With r2SCAN+rVV10, we obtain for a free-standing (110) film of 6 cation layers cut from tetragonal (P42/nmc) HfO2 (indexed on a 3.6 × 3.6 × 5.2 Å cell, with 1 × (O replaced by 2 F) on each face per 26 Å² cell) (remark: not checked against measurements; it may have no barrier to the lower form; only metastable) a ⟨d_bond⟩ in cation layer 1 from the higher-E_vac face of 2.086 Å, a ⟨d_bond⟩ in cation layer 2 from the higher-E_vac face of 2.156 Å, a ⟨d_bond⟩ in cation layer 3 from the higher-E_vac face of 2.138 Å, a ⟨d_bond⟩ in cation layer 4 from the higher-E_vac face of 2.144 Å, a ⟨d_bond⟩ in cation layer 5 from the higher-E_vac face of 2.160 Å and a ⟨d_bond⟩ in cation layer 6 from the higher-E_vac face of 2.094 Å. With r2SCAN+rVV10, we obtain for a freestanding ZrO2 membrane with (201) faces and 5 cation layers, derived from the antipolar orthorhombic Pbca polymorph (Miller indices referred to a 10.1 × 5.3 × 5.1 Å cell, clean surface) (remark: not checked against measurements; it may have no barrier to the lower form; only metastable) a ⟨d_bond⟩ in cation layer 1 from the higher-E_vac face of 2.087 Å, a ⟨d_bond⟩ in cation layer 2 from the higher-E_vac face of 2.143 Å, a ⟨d_bond⟩ in cation layer 3 from the higher-E_vac face of 2.167 Å, a ⟨d_bond⟩ in cation layer 4 from the higher-E_vac face of 2.152 Å and a ⟨d_bond⟩ in cation layer 5 from the higher-E_vac face of 2.068 Å.